o-Hf0.5Zr0.5O2(100) on a-SiO2, added F atom (bonded to 1 Hf at 2.12 Å and 1 Zr at 2.13 Å with an angle of 123°; 0.7 Å into the orthorhombic Hf0.5Zr0.5O2 from the interface) at an O vacancy with added F (charge 0; spin moment 1 μB; 0.7 Å into the orthorhombic Hf0.5Zr0.5O2 from the interface) in a stack by r2SCAN ΔSCF on HSE06 geometries (remark: atoms' shifts narrowly missed their lab check; one small model of the interface; the alloy is an ordered stand-in; the mean of any spin-split line) → core-level F 1s binding energy (from the valence band maximum of orthorhombic Hf0.5Zr0.5O2, calibrated to one measured line) 683.01 eV
a-InZnO (In:Zn = 1:3), Zn atom (neighbours O at 1.96, 2.07 and 2.09 Å; H at 1.67 Å; nearest metal Zn at 2.84 Å; 1.67 Å from the defect) at an O vacancy holding one H (charge -1; as H on metal; the missing O was bonded to 3 In and 1 Zn; nearest metals In at 1.6 Å, In at 2.0 Å, Zn at 2.3 Å, In at 2.7 Å and In at 3.6 Å) by HSE06 on r2SCAN geometries (remark: such values missed their lab check; a learned potential made the glass; it may ionize in a larger cell; metals trap two of the electrons, and in HSE06 such forms are almost never as stable as charge +1) → nuclear quadrupole coupling constant C_Q of ⁶⁷Zn -25.9 MHz, electric-field-gradient (EFG) asymmetry η 0.33